Task: estimate the GGA-PBEsol result for Cd2Rb2F4BrCl (I4mm, tetragonal).
Answer: average electronic part of the relative permittivity 2.617, zero-frequency electronic refractive index (directional average) 1.618 and linear birefringence (e-ray index minus o-ray index) 0.060

Q: What does SOGGA11 give for VLiN2 (I-42d, tetragonal)?
A: The average electronic part of the relative permittivity is 9.264, the zero-frequency electronic refractive index (directional average) is 3.044 and the linear birefringence (e-ray index minus o-ray index) is 0.415.

In experiments on unstrained Sc2Si2O7 (C2/m), the refractive index is 1.754 (at 589 nm, least principal value).
Q: What does r²SCAN give for pyrochlore-type scandium disilicate (-1% (111) biaxial strain)?
A: The average electronic part of the relative permittivity is 4.101, the zero-frequency electronic refractive index (directional average) is 2.025 and the linear birefringence (e-ray index minus o-ray index) is 0.002.

Q: What does GGA-PBEsol give for SnTi2HfC4 (P3m1, trigonal) (remark: doubtful)?
A: The average electronic part of the relative permittivity is 18.25, the average κL at room temperature is 33.57 W/m·K, the κL (⊥ c, 300 K) is 42.78 W/m·K, the lattice thermal conductivity in the c direction at room temperature is 15.15 W/m·K, the average lattice thermal conductivity of the isotopically pure crystal at room temperature is 36.34 W/m·K and the zero-frequency electronic refractive index (directional average) is 4.272.

Q: What does PBEsol+D3(BJ) give for Li3BaSr2P3 (R32) (remark: doubtful)?
A: The average electronic part of the relative permittivity is 8.985 and the zero-frequency electronic refractive index (directional average) is 2.998.

Q: What does GGA-PBEsol give for Hg2SiTe4 (I-42m, tetragonal) (remark: doubtful)?
A: The average electronic part of the relative permittivity is 12.29, the average κL at room temperature is 1.102 W/m·K, the κL (⊥ c, 300 K) is 1.021 W/m·K, the lattice thermal conductivity in the c direction at room temperature is 1.263 W/m·K, the average lattice thermal conductivity of the isotopically pure crystal at room temperature is 1.116 W/m·K and the zero-frequency electronic refractive index (directional average) is 3.505.

Task: estimate the r²SCAN result for CsFr3At4 (Im-3m, cubic).
Answer: average electronic part of the relative permittivity 3.476, zero-frequency electronic refractive index (directional average) 1.864 and linear birefringence (e-ray index minus o-ray index) 0.000

Task: estimate the GGA-PBEsol result for Ba5P4 (Cmce, orthorhombic) (+3% biaxial strain parallel to (001), zero out-of-plane strain) (remark: doubtful).
Answer: average electronic part of the relative permittivity 9.740 and zero-frequency electronic refractive index (directional average) 3.121

Q: What does GAM give for Li3Ba2SrP3 (R32) (remark: doubtful)?
A: The average electronic part of the relative permittivity is 9.135 and the zero-frequency electronic refractive index (directional average) is 3.022.

Task: estimate the r2SCAN+D3(BJ)-ATM result for LiHg2BSe4 (I-4) (-1.5% biaxial strain in the (001) plane) (remark: doubtful).
Answer: average electronic part of the relative permittivity 8.299 and zero-frequency electronic refractive index (directional average) 2.881

Q: What does GGA-PBEsol give for BiInRb2Br6 (R3, rhombohedral) (remark: doubtful)?
A: The average electronic part of the relative permittivity is 5.341 and the zero-frequency electronic refractive index (directional average) is 2.311.

Q: What does GGA-PBEsol give for CuAuCs4As2 (C2/m, monoclinic) (under uniaxial strain of +1.5% in the [100] direction) (remark: doubtful)?
A: The average electronic part of the relative permittivity is 7.571 and the zero-frequency electronic refractive index (directional average) is 2.752.

Task: estimate the PBEsol+D3(BJ) result for PbNa2I4 (Cmmm, orthorhombic) (remark: doubtful).
Answer: average electronic part of the relative permittivity 4.313 and zero-frequency electronic refractive index (directional average) 2.077

Task: estimate the r²SCAN result for Na2Li2Zn2Se3S (Cm).
Answer: average electronic part of the relative permittivity 4.832 and zero-frequency electronic refractive index (directional average) 2.198

Q: What does r²SCAN give for AlGeP (Cm, monoclinic) (remark: doubtful)?
A: The average electronic part of the relative permittivity is 9.817 and the zero-frequency electronic refractive index (directional average) is 3.133.

Q: What does r²SCAN give for La3NOSe2 (C2/m)?
A: The average electronic part of the relative permittivity is 6.091 and the zero-frequency electronic refractive index (directional average) is 2.468.

Q: What does GGA-PBEsol give for Ca3SrN2F2 (R-3m, rhombohedral)?
A: The average electronic part of the relative permittivity is 4.522, the zero-frequency electronic refractive index (directional average) is 2.127 and the linear birefringence (e-ray index minus o-ray index) is -0.001.

Q: What does GGA-PBEsol give for SnIn2Se5 (P1, triclinic) (remark: doubtful)?
A: The average electronic part of the relative permittivity is 8.227 and the zero-frequency electronic refractive index (directional average) is 2.868.

Task: estimate the r²SCAN result for BeCdSeTe (Pmm2).
Answer: average electronic part of the relative permittivity 6.809 and zero-frequency electronic refractive index (directional average) 2.609

Q: What does r²SCAN give for ZnCN2 (R-3m)?
A: The average electronic part of the relative permittivity is 4.488, the zero-frequency electronic refractive index (directional average) is 2.119 and the linear birefringence (e-ray index minus o-ray index) is 0.763.

Task: estimate the GGA-PBEsol result for Pd2KH (Fd-3m, cubic) (remark: doubtful).
Answer: average electronic part of the relative permittivity 15.60 and zero-frequency electronic refractive index (directional average) 3.950

Q: What does r2SCAN+D3(BJ) give for LaBaNO (Cm, monoclinic) (remark: doubtful)?
A: The average electronic part of the relative permittivity is 5.910 and the zero-frequency electronic refractive index (directional average) is 2.431.

Task: estimate the GGA-PBEsol result for InCsS2 (C2/c, monoclinic).
Answer: average electronic part of the relative permittivity 3.969 and zero-frequency electronic refractive index (directional average) 1.992

Task: estimate the GGA-PBEsol result for BaInSb (Cmc21) (remark: doubtful).
Answer: average electronic part of the relative permittivity 15.65 and zero-frequency electronic refractive index (directional average) 3.956